Calculated properties

| Formula | Symmetry | Theory | Calculated energy band gap [eV] |
|---|---|---|---|
| Zr3Fe8Sn | R3m | HSE06 | 0.00 |
| orthorhombic RbLaZnS3 | Cmcm | HSE06 | 3.66 |